First-principles data

When a neutral Rh-on-Cu antisite in CuRh2Se4 in I41/amd (28-atom cell, from the pure elements) is calculated with PBEsol, the formation energy E_f is 0.12 eV. When the neutral As vacancy (V_As) in LiMnAs in P4/nmm, No. 129 (24-atom cell, from the pure elements) is calculated with r2SCAN (remark: not the ground state; doubtful: it includes the strain energy of another functional's geometry), the formation energy E_f is 2.59 eV. We ran PET-OMAD-S (machine-learned potential) on the neutral Al vacancy (V_Al) in Ti₄CdAlC₂ in P-6m2, No. 187 (32-atom cell, from the pure elements) and found that its formation energy E_f is 2.51 eV. When the neutral O vacancy (V_O) (site 1 of 5) in ordered Mg₀.₂Zn₀.₈O in R3m, No. 160 (30-atom cell, from the pure elements) is calculated with MACE-MPA-0 (machine-learned potential), the formation energy E_f is 4.84 eV.